DFT results

At the DFT-r2SCAN level, Nd3NiGaS7 [P6_3, No. 173] shows an electron effective mass in the ab plane of 6.1 m0 and an electron effective mass me* along the c direction of 3.8 m0.

According to r²SCAN+rVV10, Cs2SnBrCl3 [I4mm] has an electron effective mass in the ab plane of 0.24 m0 and an electron effective mass me* along the c direction of 4.2 m0.

According to DFT-r2SCAN, Li2HfZrO2N2 [P4/mmm, No. 123] has an electron effective mass in the ab plane of 0.057 m0 and an electron effective mass me* along the c direction of 13 m0.

According to r²SCAN+U+rVV10, TiI2Cl [Cmcm, No. 63] has an electron effective mass along a of 2.5 m0, a conduction-band effective mass along b of 4.5 m0 and an electron effective mass me* along the c direction of 4.9 m0.

According to DFT-r2SCAN, CmVO4 [I4_1/amd, No. 141] has an electron effective mass in the ab plane of 1.4 m0 and an electron effective mass me* along the c direction of 1.1 m0.

According to DFT-r2SCAN, LaNb3O9 [C2/m] has a conduction-band effective mass along b of 0.40 m0, an electron effective mass along a of 0.42 m0 and an effective electron mass along c* of 7.2 m0.

At the r²SCAN+rVV10 level, Cs6H3Br2Cl [C2/m, No. 12] shows a me* (18° from [10−1]) of 0.58 m0 and an electron mass transverse to that direction of 0.53 m0.

At the r²SCAN+rVV10 level, PO2 [P21/m] shows a conduction-band effective mass along b of 0.87 m0, an electron effective mass me* at 20° from c of 2.2 m0 and a conduction-band effective mass 20° off the bc-plane normal of 5.5 m0.

According to r²SCAN+U, K4CeHo3O8 [R-3m] has an electron effective mass in the ab plane of 0.81 m0 and an electron effective mass me* along the c direction of 0.64 m0.

According to DFT-r2SCAN, Pb4LaSb3O13 [R3m, No. 160] has an electron effective mass in the ab plane of 0.42 m0 and an electron effective mass me* along the c direction of 0.37 m0.

According to DFT-r2SCAN, SrCaAl2Si2N6 [P1] has an electron mass 25° off the ab-plane normal of 1.0 m0, an electron effective mass me* at 9° from a of 1.9 m0 and an effective electron mass along a direction 23° from [010] of 5.2 m0.

At the r²SCAN+rVV10 level, Sm(NH2SO3)3·2H2O [P-1] shows a me* (19° from [110]) of 0.76 m0, a me* (13° from [1−1−1]) of 0.81 m0 and a me* (18° from [101]) of 1.0 m0.

According to DFT-r2SCAN, AgAlO2 [I-42d] has an electron effective mass in the ab plane of 0.37 m0 and an electron effective mass me* along the c direction of 0.40 m0.

According to r²SCAN+rVV10, C12H8Cl6O2 [P-1, No. 2] has an effective electron mass along a direction 3° from [010] of 4.7 m0 and a conduction-band effective mass 5° off the bc-plane normal of 24 m0.

At the r²SCAN+rVV10 level, C6H18F4GeP2 [P2_1/c, No. 14] shows an electron effective mass me* at 2° from c of 1.4 m0, a conduction-band effective mass 2° off the bc-plane normal of 2.1 m0 and a conduction-band effective mass along b of 3.1 m0.

According to DFT-r2SCAN, BaAl2O(BO3)2 [R32, No. 155] has an electron effective mass in the ab plane of 0.56 m0 and an electron effective mass me* along the c direction of 0.53 m0.

At the r²SCAN+rVV10 level, ordered BI2Br [Pm, No. 6] shows a conduction-band effective mass 6° off the bc-plane normal of 1.7 m0, an electron effective mass me* at 6° from c of 1.9 m0 and a conduction-band effective mass along b of 12 m0.

According to r²SCAN+rVV10, C12H16N4NiO4S [C2/c, No. 15] has an electron effective mass me* at 11° from c of 6.8 m0, a conduction-band effective mass 11° off the bc-plane normal of 12 m0 and a conduction-band effective mass along b of 26 m0.

At the r²SCAN+rVV10 level, RaMg2Sb2 [P-3m1, No. 164] shows an electron effective mass in the ab plane of 0.26 m0 and an electron effective mass me* along the c direction of 1.4 m0.

According to r²SCAN+rVV10, Mg3MnTe4 [Pmn21] has an electron effective mass me* along the c direction of 4.4 m0, a conduction-band effective mass along b of 6.4 m0 and an electron effective mass along a of 10 m0.

At the r²SCAN+U+rVV10 level, pyrochroite Mn(OH)2 [P-3m1] shows an electron effective mass in the ab plane of 0.40 m0 and an electron effective mass me* along the c direction of 0.49 m0.

At the r²SCAN+rVV10 level, C10H11BrO3 [Cc, No. 9] shows an electron effective mass me* at 6° from c of 8.9 m0 and a conduction-band effective mass 6° off the bc-plane normal of 27 m0.

According to r²SCAN+U+rVV10, TlAg2MoCl6 [R-3, No. 148] has an electron effective mass in the ab plane of 2.6 m0 and an electron effective mass me* along the c direction of 2.8 m0.

According to r²SCAN+rVV10, RbInSnAs2 [C2/m, No. 12] has a conduction-band effective mass along b of 0.10 m0, an electron effective mass along a of 0.45 m0 and an effective electron mass along c* of 38 m0.

According to r²SCAN+rVV10, SbSF [Pnma] has a conduction-band effective mass along b of 0.26 m0, an electron effective mass me* along the c direction of 0.42 m0 and an electron effective mass along a of 0.44 m0.

According to DFT-r2SCAN, SrRuF5 [C2/c, No. 15] has a conduction-band effective mass along b of 22 m0 and an electron effective mass along a of 25 m0.

According to DFT-r2SCAN, Li3Nd2YSe6 [C2/m] has a conduction-band effective mass along b of 0.43 m0, an electron effective mass along a of 0.43 m0 and an effective electron mass along c* of 0.52 m0.

According to r²SCAN+rVV10, Cs2GdTmS4 [P-3m1] has an electron effective mass in the ab plane of 0.54 m0 and an electron effective mass me* along the c direction of 0.61 m0.

At the DFT-r2SCAN level, KCuPd2F8 [P-1, No. 2] shows a me* (4° from [1−10]) of 5.0 m0, an electron mass 6° off the ab-plane normal of 12 m0 and a me* (6° from [110]) of 25 m0.

According to r²SCAN+rVV10, SrHgGa2Cl8 [R-3, No. 148] has an electron effective mass in the ab plane of 0.84 m0 and an electron effective mass me* along the c direction of 1.3 m0.

At the DFT-r2SCAN level, AgTa(AsO4)2 [P-3m1, No. 164] shows an electron effective mass in the ab plane of 0.57 m0 and an electron effective mass me* along the c direction of 4.3 m0.

According to r²SCAN+rVV10, Li2Pb2NpO6 [P-3, No. 147] has an electron effective mass in the ab plane of 2.5 m0 and an electron effective mass me* along the c direction of 0.97 m0.